Calculated properties

Formula, Space group, Functional, Remark, Highest zone-center phonon frequency [cm-1]
Ti2NbRhAl4, Pmmm, DFT-PBEsol, without LO-TO splitting, 366
In2Sb, P6_3/mmc, DFT-HSE06, without LO-TO splitting, 113
strontium zirconium oxide, Imma, DFT-PBEsol, without LO-TO splitting, 787
TaAgZnIn, P4mm, DFT-r2SCAN, without LO-TO splitting, 198